DFT results

According to DFT (r2SCAN), Ti₈C₇N (space group P4₃32, #212) has a bulk elastic modulus of 269 GPa.
According to DFT (r2SCAN), MgSnAs2 (space group P-4m2) has a bulk elastic modulus of 54 GPa.